## tetragonal Nb₄Ta₄Ti (#139)
r2SCAN meta-GGA results
titanium 3d density of states at the Fermi energy per eV per titanium atom: 1.42
tantalum 5d density of states at the Fermi energy per eV per tantalum atom: 1.12
niobium 4d density of states at the Fermi energy per eV per niobium atom: 1.05

## orthorhombic GaRhZr (#62)
r2SCAN meta-GGA results
zirconium 4d density of states at the Fermi energy per eV per zirconium atom: 0.68
rhodium 4d density of states at the Fermi energy per eV per rhodium atom: 0.32
gallium 4s density of states at the Fermi energy per eV per gallium atom: 0.027
gallium 4p density of states at the Fermi energy per eV per gallium atom: 0.27